{"formula": "ordered Ba0.5Ca0.5HfO3", "sg": "Amm2", "xc": "PBE", "theoretical band gap [eV]": 3.84}